DFT results

crystal  space group  theory  bulk modulus B0 [GPa]
CdSiH6  R-3  PET-MAD-S 1.6 (machine-learned potential)  21
GaAl4Sb2As3  I-4m2  HSE06  66